* NH$_2$- and NH-covered beta-phase Si$_3$N$_4$(0001) (6.0 and 6.0 per nm², respectively), surface N atom (bonded to H and Si, and to 2 B of the adsorbate; donating an H bond to N; level with the adsorbate-free surface's top heavy atom) beside the adsorbed product of the step N-H* + B2H6 → N-B2H5* + H2, areal coverage of 0.67 per square nanometer: r2SCAN ΔSCF on r2SCAN+rVV10 geometries (remark: its lab check passed, but had no case like this; the product may have lower forms) N 1s XPS peak position on a binding-energy scale zeroed at the adsorbate-free surface's vacuum level and calibrated with one measured line 402.67 eV, N 1s chemical shift referenced to the substrate's own N 1s line 2.25 eV, initial-state contribution to the N 1s core-level shift relative to the substrate peak 1.60 eV, final-state (screening) contribution to the N 1s binding energy shift from the substrate line 0.65 eV
* (0001) surface of α-quartz (SiO$_2$) with 9.7 geminal silanol groups per nm², N atom (in C3H10N, which has no bond to the surface; bonded to 2 H and 2 C; donating 2 H bonds to O) of reacted HNEtMe (turned into C3H10N (with H from the slab, with no bond to the surface)), areal coverage of 0.70 per square nanometer: r2SCAN ΔSCF on r2SCAN+rVV10 geometries (remark: its lab check passed, but had no case like this; other products may be lower) N 1s XPS peak position on a binding-energy scale zeroed at the adsorbate-free surface's vacuum level and calibrated with one measured line 406.67 eV